First-principles data

RPBE//rev-vdW-DF2 gives the reaction Ru(PhEt)(chd)* → Ru(cyclo[CH2CHCHCHCHCH])(PhEt)* + H* on Ru(0001) precovered with 1.3 PhEt per nm² (1.59 nm² cell, PhEt: ethylbenzene, chd: 1,3-cyclohexadiene) (remark: any barrier to entering the layer is left out) an Ea,app (from the gas-phase reactant) of 1.69 eV.
rev-vdW-DF2 gives the reaction N2H4* → 2 NH2* on Ir(111) precovered with 1.2 (MeCp) per nm² (slab area 1.61 × 10⁻¹⁴ cm² per cell) (remark: this method missed its lab check on clean surfaces' barriers; any barrier to entering the layer is left out) an Ea,app (from the gas-phase reactant) of -1.13 eV.
RPBE//rev-vdW-DF2 predicts that the reaction MoO2Br2* → MoO2Br* + Br* on Mo(110) precovered with 5.3 Br per nm² (1.12 nm² cell) (remark: the barrier may be too high, as the path starts above the reactants' lowest state; the layer rearranges into a higher form than its reference, and a lower one may exist) has an Ea,app (from the gas-phase reactant) of -0.62 eV and a change in apparent activation energy relative to the clean surface, both measured from the gas phase of 2.45 eV.
RPBE//rev-vdW-DF2 predicts that the reaction Rh(cod)(Cp)* → Rh(cyclo[CH2CH2CHCHCH2CHCHCH])(Cp)* + H* on Rh(111) precovered with 7.6 O per nm² (1.57 nm² cell, cod: 1,5-cyclooctadiene) (remark: the layer rearranges into a higher form than its reference, and a lower one may exist; the search may have missed a lower arrangement of the layer; any barrier to entering the layer is left out) has an Ea,app (from the gas-phase reactant) of 0.92 eV.